| Formula | Space group | Method | Result |
|---|---|---|---|
| cadmium metaphosphate (CdP₂O₆) | C2/c | r2SCAN shifted to the HSE06 gap | refractive index at 589 nm for light polarized at 43° to a 1.60; RI at 589 nm (along b) 1.61; principal index of refraction at λ = 589 nm with vibration direction 13° from c 1.62 |
| Ca₂FeWO₆ | P1 | r2SCAN+U shifted to the HSE06 gap | n (λ = 589 nm, E at 43° to b) 2.29; refractive index at 589 nm for light polarized at 43° to a 2.39; refractive index n for 589 nm light polarised nearly perpendicular to (010) 2.49 |